Computed values

Task: estimate the rVV10 result for InAt3 (space group No. 12).
Answer: formation enthalpy -0.51 eV/atom

Q: What does r²SCAN+D3(BJ)-ATM give for Cs2TeO4 (space group No. 121)?
A: The effective mass of electrons is 0.76 m_0.

Task: estimate the LDA+U result for Cs2PuCl6 (space group P-3m1) (+2.4% biaxial strain in the (11-20) plane, other dimensions held).
Answer: calculated band-gap energy 1.72 eV

Task: estimate the HSE06 result for Sn6SiO8 (space group No. 216) (pressure: 2.5 GPa).
Answer: calculated band-gap energy 1.93 eV